At the r2SCAN with spin–orbit coupling level, p-type carriers in Cu2P7 (#12) (remark: The undoped crystal's own electrons and holes change the coefficient by 10 μV/K or more up to 10¹⁸ per cm³ at 900 K, and the second set's often at heavier doping and lower temperature too. Those values hang on the gap, and on giving electrons and holes the same relaxation time. r2SCAN usually makes a gap too narrow. HSE06 gives these bands a gap of 1.29 eV) shows a highest power factor over relaxation time (with a coefficient of at least 100 microvolt per K, 300 K) of 3.1 ×10¹⁰ W/(m K² s) and a highest power factor over relaxation time (with a coefficient of at least 100 microvolt per K, 600 K) of 11 ×10¹⁰ W/(m K² s).